Q: What does HSE06+D3 give for orthorhombic AgNO<sub>3</sub>?
A: The frequency of the highest optical mode at Γ calculated with the HSE06 hybrid functional, neglecting LO–TO splitting is 1513 cm⁻¹, the fraction of the total IR intensity in the strongest line (HSE06) is 35 %, the integrated molar absorption coefficient of the strongest IR line at the HSE06 level is 795 km/mol per formula unit, the volume-normalized sum of all IR mode intensities calculated with HSE06 is 35.00 km/mol per Å³ and the wavenumber of the most intense infrared band calculated with HSE06 is 1422 cm⁻¹.

Q: What does r²SCAN+DMFT at 600 K with a fixed double counting give for tetragonal Fe<sub>9</sub>Sn [P4/m] (double counting: fixed, bands: r2scan, kelvin: 600)?
A: The relative change in resistivity for a tenfold reduction in the assumed scattering rate is 4 %, the DMFT-calculated S²/ρ in the PM phase at 600 K is 0.0 μW/(cm K²) and the paramagnetic-state electron thermal conductivity at 600 K from dynamical mean-field theory is 12.3 W/(m·K).

Task: estimate the r²SCANh result for hexagonal BeMo<sub>3</sub>O<sub>7</sub> [P6<sub>3</sub>].
Answer: calculated band gap 1.7 eV

Task: estimate the r²SCAN+rVV10 result for tetragonal ZnBe<sub>2</sub>Se<sub>3</sub> [I-4m2] (temperature: 300, grain: 20).
Answer: lattice thermal conductivity along [001] at 300 K obtained by solving the BTE with r2SCAN force constants 14.97 W/(m·K)

Q: What does HSE06 give for orthorhombic Mg<sub>3</sub>TiSn<sub>2</sub>N<sub>6</sub> [Pmc2<sub>1</sub>]?
A: The calculated smallest valence-to-conduction band separation at the same k-point is 2.95 eV.

Task: estimate the HSE06 result for orthorhombic Sc<sub>2</sub>OS<sub>2</sub> [Immm].
Answer: calculated smallest valence-to-conduction band separation at the same k-point 1.42 eV, mass per unit volume 3.23 g/cm3 and energy relative to competing phases 242 meV atom⁻¹

Q: What does r2SCAN give for trigonal AlSnSbO<sub>6</sub> [P312]?
A: The shear modulus G is 121 GPa and the Young's modulus of elasticity is 306 GPa.

Q: What does r²SCAN+rVV10 give for hexagonal Mg<sub>3</sub>VS<sub>4</sub> [P-6m2]?
A: The highest magnetic moment on any atom is 2.29 μ_B, the magnetization is 0.00 T and the energy by which FM order is favored over the best competing order is -235 meV per magnetic atom.

Task: estimate the PBEsol result for cubic Ca<sub>2</sub>Ta<sub>2</sub>O<sub>6</sub>F [Fd-3m].
Answer: calculated band gap 0.0 eV

Q: What does r²SCAN+rVV10 give for monoclinic Tb<sub>3</sub>HfS<sub>6</sub> [P2<sub>1</sub>/m]?
A: The formation energy is -2.2 eV per atom.

Task: estimate the r²SCAN+U result for CuBe2CoO4 [P63/mmc].
Answer: formation energy -2.0 eV per atom

Task: estimate the optB86b-vdW result for rhombohedral InSb<sub>2</sub>Te<sub>4</sub> [R-3m].
Answer: net spin moment 0.0 μB per atom

Q: What does perturbation theory (r²SCAN) give for tetragonal Zn<sub>2</sub>AuInTe<sub>4</sub> [I-4]?
A: The ε<sub>inf</sub> specified in the AMSET settings is 10.5.

Task: estimate the r2SCAN result for Li2MgHgP2 [I-42d].
Answer: mass per unit volume 4.52 g/cm3, energy relative to competing phases 32 meV atom⁻¹ and atomization energy per atom 2.64 eV per atom

Q: What does r2SCAN give for monoclinic AlBO<sub>3</sub> [P2<sub>1</sub>/c]?
A: The mass per unit volume is 3.69 g/cm3, the energy relative to competing phases is 42 meV atom⁻¹ and the atomization energy per atom is 6.58 eV per atom.

Task: estimate the r2SCAN result for monoclinic Cu<sub>2</sub>MnSnO<sub>4</sub> [P2/m].
Answer: mean atomic volume 13 Å3/atom